Calculations on Ag2 Ba4 Co1 Cu1 N2 [I4/mmm] with vdW-DF-cx (remark: doubtful: it includes the strain energy of another functional's geometry) yield a formation energy of -0.5 eV per atom.